Simulation summary

## Zr4TaC4 (space group I4/m, tetragonal)
HISS results
computed E_gap: 0.0 eV

## LiFeO3 (space group R-3, rhombohedral)
r2SCAN meta-GGA results
highest spin magnetic moment among all atomic sites: 2.458 μ_B

## CaMn2Bi2 (space group P2_1/m, monoclinic)
r2SCAN meta-GGA results
remark: not the ground state
mean nearest-neighbour (NN) distance of calcium for a coordination number of 6: 3.271 angstrom

## Ba3In2O4S2(1 0 1) surface (space group I4/mmm, tetragonal), 4.2 Å thick film
optPBE-vdW results
remark: doubtful: it includes the strain energy of another functional's geometry
surface energy per unit area: 0.8 J m⁻²

## Mg3Ir2RhSn3 (space group P-62m, hexagonal), neutral magnesium antisite on the tin site, 27-atom supercell, referenced to the pure elements
r2SCAN+rVV10 results
remark: doubtful: it includes the strain energy of another functional's geometry
formation energy: 0.3 eV

## CsBiSTe (space group R3m)
HSE06 hybrid DFT results
electron effective mass: 0.19 m_0

## Ca2RhF8 (space group C2/m), (100) surface, 9.0 Å film
r2SCAN meta-GGA results
magnetic moment per atom: 0.1 μB/atom

## WNi3 (space group P6_3/mmc, hexagonal)
MACE-MPA-0 (machine-learned potential) results
elastic stiffness coefficient c44: 73.39 GPa
Poisson's ratio (Hill): 0.318
aggregate compressional wave velocity VP: 5.182 km/s
transverse acoustic velocity vT in polycrystalline form: 2.679 km/s
elastic Debye temperature θD: 390.7 K